Computed values

SevenNet-l3i5 (machine-learned potential) run on Ag₃SO₄F (P4̄3m) finished: longitudinal speed of sound in a polycrystal = 3.426 km/s, transverse speed of sound in a polycrystal = 0.932 km/s, elastic Debye temperature = 129.4 K
PET-OMAD-S (machine-learned potential) run on Sr2TiAlO6 (Fm-3m) finished: longitudinal speed of sound in a polycrystal = 7.528 km/s, transverse speed of sound in a polycrystal = 4.238 km/s, elastic Debye temperature = 625.3 K